Calculated properties

According to r2SCAN with HSE06's opening, amorphous SiO2/largely crystalline HfO2 with an oxide layer of Nb (remark: a learned potential made the glass) has a calculated slab gap of 4.133 eV.